Formula  Symmetry  System  Theory  Work function [eV]
CeCu2Si2  I4/mmm, tetragonal  (100) facet, 8.1 Å film  MS-PBEl  3.78
Pd2SiY  Pnma, orthorhombic  (100) facet, 10.9 Å film  HSE06 hybrid DFT  4.41